Simulation summary

Rb2Zn3O4 (C2/c) / r2SCAN / density 5.15 g/cc / signed distance to the hull of all other phases (positive above) -28 meV per atom / atomisation energy per atom 3.48 eV/atom
bixbyite indium sesquioxide (Ia-3) / r2SCAN / density 7.04 g/cc / signed distance to the hull of all other phases (positive above) -519 meV per atom / atomisation energy per atom 4.51 eV/atom; vs experiment: density = 7.179 g/cm³ (D5_3), cohesive energy = 4.49 eV per atom
CaCo2O4 (Pmmn) / r2SCAN / density 4.95 g/cc / signed distance to the hull of all other phases (positive above) 70 meV per atom / atomisation energy per atom 5.15 eV/atom
Cs2Li3YO4 (Ibam) / PBE / density 4.18 g/cc / signed distance to the hull of all other phases (positive above) 77 meV per atom / atomisation energy per atom 4.24 eV/atom
Zn3BeS4 (R3m) / r2SCAN+rVV10 / density 3.82 g/cc / signed distance to the hull of all other phases (positive above) 36 meV per atom / atomisation energy per atom 3.66 eV/atom
Hf3Nb2Ga3 (P63/mcm) / r2SCAN / density 10.52 g/cc / signed distance to the hull of all other phases (positive above) -59 meV per atom / atomisation energy per atom 5.59 eV/atom / density of states at the Fermi level 0.36 per eV per atom
half-Heusler ErNiSb / r2SCAN / density 9.39 g/cc / signed distance to the hull of all other phases (positive above) -124 meV per atom
4H-SiC (P63mc) / r2SCAN / density 3.22 g/cc / signed distance to the hull of all other phases (positive above) -299 meV per atom / atomisation energy per atom 6.44 eV/atom; vs experiment: density = 3.2 g/cm³ (4-layer polytype, ceramic, sintered, mixed 4H/6H, powder with 1.69 wt% O); SiC (phase not stated): cohesive energy = 1230 kJ/mol (enthalpy of atomization)
Sr2AlH4I3 (P21) / r2SCAN+rVV10 / density 3.65 g/cc / signed distance to the hull of all other phases (positive above) 44 meV per atom / atomisation energy per atom 3.13 eV/atom
PdH (Fm-3m) / r2SCAN+rVV10 / density 10.46 g/cc / signed distance to the hull of all other phases (positive above) 38 meV per atom / atomisation energy per atom 3.47 eV/atom / density of states at the Fermi level 0.22 per eV per atom; vs experiment: cohesive energy = 3.29 eV per atom
BaGdPt2 (Pmmn) / r2SCAN / density 10.80 g/cc / signed distance to the hull of all other phases (positive above) 53 meV per atom / atomisation energy per atom 5.39 eV/atom / density of states at the Fermi level 0.48 per eV per atom
LaNiAl2 (Cmcm) / r2SCAN / density 5.26 g/cc / signed distance to the hull of all other phases (positive above) -4 meV per atom / atomisation energy per atom 4.55 eV/atom / density of states at the Fermi level 0.51 per eV per atom